First-principles data

When the gas-phase reaction CHCCHCHCHO → CHCHCCH + HCO is calculated with a collision-limit estimate on ωB97M-V//PBE0-D3(BJ) with Lindemann falloff (remark: not checked against measurements), the log10 of the upper-bound rate coefficient in s⁻¹ (300 °C, 100 Pa N2 buffer gas) is -18.1.
When the gas-phase dissociative electron attachment e⁻ + EtCp → C5H4⁻ (SMILES [C]1C=CC=C1) + C2H5 (parent molecule: ethylcyclopentadienyl radical) is calculated with PBE0-D3(BJ)//ωB97X-D3(BJ) (remark: not checked against measurements), the 0 K thermochemical limit for the reaction is 2.66 eV.